DFT results

Q: What does MACE-MPA-0 (machine-learned potential) give for RhCuAl$_6$ in P4/mmm?
A: The wavenumber of the lowest-lying optical phonon at the Brillouin zone centre (negative if imaginary) is 67.98 cm-1.

Task: estimate the PET-OMat-S (machine-learned potential) result for Ir$_2$PtNi in I$\bar{4}$m2.
Answer: wavenumber of the lowest-lying optical phonon at the Brillouin zone centre (negative if imaginary) 128.8 cm-1

Q: What does rVV10 give for PCl$_3$ in P6$_3$ (pressurized to 1.5 GPa)?
A: The wavenumber of the lowest-lying optical phonon at the Brillouin zone centre (negative if imaginary) is 68.26 cm-1.

Q: What does PBEsol give for TaFeCoPb in F$\bar{4}$3m?
A: The wavenumber of the lowest-lying optical phonon at the Brillouin zone centre (negative if imaginary) is 126.5 cm-1.

Q: What does PET-OMAD-S (machine-learned potential) give for ScTiRh in P4/nmm?
A: The wavenumber of the lowest-lying optical phonon at the Brillouin zone centre (negative if imaginary) is 83.37 cm-1.

Task: estimate the PET-OMAD-S (machine-learned potential) result for TiRhPt in Imm2.
Answer: wavenumber of the lowest-lying optical phonon at the Brillouin zone centre (negative if imaginary) 108.7 cm-1

Task: estimate the PET-OMat-S (machine-learned potential) result for AgLiIn$_2$Se$_4$ in I$\bar{4}$.
Answer: wavenumber of the lowest-lying optical phonon at the Brillouin zone centre (negative if imaginary) 40.29 cm-1

Q: What does r²SCAN give for La$_2$AlGe in Amm2?
A: The wavenumber of the lowest-lying optical phonon at the Brillouin zone centre (negative if imaginary) is 89.03 cm-1.

Q: What does SevenNet-0 (machine-learned potential) give for Pb$_2$SnSe$_2$Te in P$\bar{3}$m1 (biaxially strained by +1.5% in the (10$\bar{1}$0) plane)?
A: The wavenumber of the lowest-lying optical phonon at the Brillouin zone centre (negative if imaginary) is -42.71 cm-1.

Task: estimate the EAM (force field) result for Ti$_4$Mg$_3$ in P6/mmm.
Answer: wavenumber of the lowest-lying optical phonon at the Brillouin zone centre (negative if imaginary) 61.59 cm-1

Task: estimate the r²SCAN result for TaPt5 in C2/m (+3% biaxial strain in the (001) plane, other dimensions held).
Answer: wavenumber of the lowest-lying optical phonon at the Brillouin zone centre (negative if imaginary) 78.74 cm-1

Task: estimate the MACE-MPA-0 (machine-learned potential) result for Mo$_2$AlRh in I4/mmm.
Answer: wavenumber of the lowest-lying optical phonon at the Brillouin zone centre (negative if imaginary) 84.89 cm-1

Q: What does r²SCAN give for CdB$_2$GeO$_6$ in R$\bar{3}$ (keeping the MgB$_2$GeO$_6$ lattice)?
A: The wavenumber of the lowest-lying optical phonon at the Brillouin zone centre (negative if imaginary) is 167.3 cm-1, the average electronic part of the relative permittivity is 3.377, the n$_{avg}$ (long-wavelength limit, mean over directions) is 1.838 and the birefringence (n$_e$ − n$_o$) is -0.106.

Q: What does PBEsol give for BaSi6N8O in Imm2 (at 3 GPa)?
A: The wavenumber of the lowest-lying optical phonon at the Brillouin zone centre (negative if imaginary) is 60.35 cm-1, the average electronic part of the relative permittivity is 4.296 and the n$_{avg}$ (long-wavelength limit, mean over directions) is 2.073.

Task: estimate the PBEsol result for ordered BaTi$_{0.5}$Zr$_{0.5}$O$_3$ in Amm2.
Answer: wavenumber of the lowest-lying optical phonon at the Brillouin zone centre (negative if imaginary) 87.26 cm-1

Q: What does r²SCAN give for HfNiRhIn in F$\bar{4}$3m?
A: The wavenumber of the lowest-lying optical phonon at the Brillouin zone centre (negative if imaginary) is 123.1 cm-1.